formula  space group  case  functional  remark  highest phonon wavenumber at q = 0 (without LO–TO splitting) [cm^-1]
strontium zinc oxide  R-3m  pressurized to 6 GPa  PBEsol+D3(BJ)+U  without LO-TO splitting  809
magnesium indium selenide  I-42m  +0.8% (110) biaxial strain  HISS  without LO-TO splitting  281
ordered Ge<sub>0.75</sub>Si<sub>0.25</sub>  Pmma  +3% (010) biaxial strain  GFN1-xTB (tight binding)  without LO-TO splitting  304
Y3AlN4  R3m  -  GGA-PBEsol  without LO-TO splitting  732
Ag2 Li1 Si1  Fm-3m  -  WC  without LO-TO splitting  358
Ge1 Mg1 O8 P2  C2/m  uniaxially strained by +2% along [001], zero transverse strain  r2SCAN+D3(BJ)  without LO-TO splitting  1249
Au1 Cs5 I4  I4/mmm  -  GGA-PBEsol  without LO-TO splitting  75
CaAg2SeTe  P3m1  -  r²SCAN  without LO-TO splitting  183
Zn4S3Te  P3m1  -  GGA-PBEsol  without LO-TO splitting  334
C1 Ru3 Ti1  Pm-3m  -  GGA-PBEsol  without LO-TO splitting  599
Ca2 Mg1 Pd2  Immm  +0.8% (001) biaxial strain  PET-OMAD-S (machine-learned potential)  without LO-TO splitting  277
Au1 Pt5  P4/mmm  -  r²SCAN  without LO-TO splitting  185
Ir2 Mo1 Ta1  I-4m2  -  r²SCAN  without LO-TO splitting  202
Ta5V  Cmmm  +2.25% biaxial strain in the (010) plane, other dimensions held  r²SCAN  without LO-TO splitting  208
WRu2Ni  P4/mmm  +1% uniaxial strain along [001]  MACE-MPA-0 (machine-learned potential)  without LO-TO splitting  203
ordered Cd<sub>0.75</sub>Zn<sub>0.25</sub>O  P-43m  -0.5% (110) biaxial strain  r²SCAN  without LO-TO splitting  510